When the ligand-exchange reaction SiH2(CH3)2 + SiH4 → SiH3CH3 + SiH3CH3 in the gas phase is calculated with ωB97X-D3(BJ), the ΔS‡ (298 K, 1 bar, singlet path, vs. separated reactants) is -145.8 J/(mol K) and the ZPE contribution to ΔH‡ relative to the separated reactants on the singlet surface is 9.9 kJ mol⁻¹.